Computed values

According to r²SCAN, AuCuPdPt (P4mm, #99) has an electronic density of states N(EF) with SO coupling of 0.61 per eV per atom.
At the r²SCAN level, Ir₃Si₅Zr₂ (Ibam, #72) shows a shear modulus of elasticity of 80.3 GPa, an elastic modulus (E) of 213 GPa, a Poisson's coefficient ν of 0.32, a crystallographic density Dx of 9.52 g/cc, a B of 198 GPa and a universal elastic anisotropy (AU) of 0.40.
According to r²SCAN, KBiMgF6 (P-31c) has a magnitude of CQ(Bi) of 177 MHz, a Bi NQR frequency ν_NQR (highest line) of 29.5 MHz, an electric field gradient Vzz at Mg of 0.37 ×10²¹ V/m², an EFG asymmetry parameter η at the Mg site of 0.00, a magnitude of CQ(Mg) of 1.76 MHz and a Mg NQR frequency ν_NQR (highest line) of 0.527 MHz.
At the r²SCAN level, Au₂Cu₂Pt (Cmmm, #65) shows an electric field gradient Vzz at Cu of -0.47 ×10²¹ V/m², an EFG asymmetry parameter η at the Cu site of 0.28, a magnitude of CQ(Cu) of 2.48 MHz and a Cu NQR frequency ν_NQR (highest line) of 1.26 MHz.
At the r²SCAN level, Bi₂InO₆Tl (R3, #146) shows an average electron effective mass of 2.20 m_0.
According to r²SCAN, Ga₈In₆Mg (R3̄, #148) has a real part of the dielectric function at 633 nm of -42 and a dielectric loss factor ε″ at 633 nm wavelength of 28.
At the r²SCAN level, Ba8RhAu3 (C222) shows an occupation n_5p per Ba atom of 6.0, a centroid of the occupied Ba 5p PDOS (EF = 0) of -14.45 eV, an occupation n_4d per Rh atom of 9.1, a centroid of the occupied Rh 4d PDOS (EF = 0) of -1.92 eV, an occupation n_5d per Au atom of 9.8 and a centroid of the occupied Au 5d PDOS (EF = 0) of -4.89 eV.
According to r²SCAN, Pd₂RhSc₃ (P4/mmm, #123) has a width of the energy range where the principal components of Re ε differ in sign of 0.00 eV and an interband ε2 averaged over 800–2500 nm of 20.
According to r²SCAN, P₄Pt₂Sr₃ (C2/m, #12) has an occupation n_5d per Pt atom of 9.1, a centroid of the occupied Pt 5d PDOS (EF = 0) of -3.61 eV, an occupation n_3p per P atom of 4.0 and a centroid of the occupied P 3p PDOS (EF = 0) of -3.80 eV.
According to r²SCAN, BaMg2V2O8 (I41/acd) has a shear modulus of elasticity of 53.7 GPa, an elastic modulus (E) of 135 GPa, a Poisson's coefficient ν of 0.26, a crystallographic density Dx of 4.24 g/cc, a B of 92.6 GPa and a universal elastic anisotropy (AU) of 0.13.
At the HSE06 level, AgO₆Se₂Sr (C2/c, #15) shows a calculated band gap of 2.2 eV.
According to r²SCAN, HfIr₂LaNb (I4̄m2, #119) has a K0 of 148 GPa.
At the r²SCAN+U level, TlMnF4·H2O (C2/c) shows an electric field gradient Vzz at Tl of 4.27 ×10²¹ V/m², an EFG asymmetry parameter η at the Tl site of 0.97, an electric field gradient Vzz at O of -12.9 ×10²¹ V/m², an EFG asymmetry parameter η at the O site of 0.78, a magnitude of CQ(O) of 8.00 MHz and an O NQR frequency ν_NQR (highest line) of 2.19 MHz.
According to r²SCAN+rVV10, Nb₂RhSe₆ (C2/m, #12) has an occupation n_4d per Rh atom of 8.1, a centroid of the occupied Rh 4d PDOS (EF = 0) of -2.09 eV, an occupation n_4d per Nb atom of 4.0, an occupation n_4p per Se atom of 4.3 and a centroid of the occupied Se 4p PDOS (EF = 0) of -2.98 eV.
According to r²SCAN, AlS₃Y₄ (Cmmm, #65) has an orbital-resolved DOS at EF for Y 4d (eV⁻¹ per Y atom) of 0.54, an orbital-resolved DOS at EF for Al 3p (eV⁻¹ per Al atom) of 0.37 and an orbital-resolved DOS at EF for S 3p (eV⁻¹ per S atom) of 0.069.
At the HSE06 level, CsRbSe₃Si (C2/m, #12) shows a calculated band gap of 3.1 eV.